Computed values

At the Boltzmann equation in the hybrid HSE06, with Cr's mass set to 300 level, orthorhombic CrVO4 (Cmcm) (temperature: 300, grain: 50, mass of: Cr, mass: 300.0) (remark: without scattering by spins) shows a HSE06 phonon thermal conductivity in the b direction at 300 K from Boltzmann transport theory with one element's mass artificially altered of 22.32 W m-1 K-1, a lattice thermal conductivity along the c axis at 300 K (BTE, HSE06) with the atomic mass of one element altered of 28.78 W m-1 K-1 and an average lattice thermal conductivity at 300 K for a grain size of 50 nm (BTE, HSE06, atomic mass of one element changed) of 6.47 W m-1 K-1. At the HSE06 level, marcasite RuP2 shows an enthalpy of formation of -0.8 eV atom⁻¹. According to HSE06, CsSbSe2 (P2_1/c) has a calculated minimum direct energy gap of 2.19 eV. At the HSE06+D3 level, In2Sb4Se9 (P-3c1) shows an enthalpy of formation of -0.3 eV atom⁻¹.